First-principles data

With r²SCAN+U, we obtain for orthorhombic BiMnO3 an electron effective mass for density of states calculations of 3.5 m_e, an effective density of states in the conduction band at 300 K of 1.6e+20 cm⁻³, an energy difference from the first conduction band to the next with the same spin of 0.43 eV, a spin splitting between the conduction band edges of 1.96 eV, an effective mass of a hole (m*_h) of 1.7 m_e and a valence band DOS mass of 3.3 m_e. Calculations on NaTl-type LiCd with r²SCAN yield a L* (CIELAB colour) of 93, a CIELAB a* of -14, a yellowness (b*) of 59 and a C* (CIELAB color) of 61. Calculations on AgMgInSe3 (Cm) with r²SCAN+rVV10 yield a rigidity modulus of 13.3 GPa, a Young's modulus of 36.8 GPa, a Poisson coefficient of 0.38, a volumetric mass density of 4.94 g/cc, a modulus of hydrostatic compression of 51.9 GPa and a universal elastic anisotropy index of 1.4. With r²SCAN+U, we obtain for YBiFe2O6 (R3) a m_e* of 3.90 m_e.